Calculated properties

* orthorhombic Zr6C4Sb [Cmcm, #63]: r2SCAN meta-GGA average Bader charge of Zr 1.68 e, average Bader charge of C -2.12 e, average Bader charge of Sb -1.59 e
* cubic Ba4SrB3N6 [Im-3m, #229]: r2SCAN meta-GGA average Bader charge of Ba 1.37 e, average Bader charge of Sr 1.52 e, average Bader charge of B 2.07 e, average Bader charge of N -2.20 e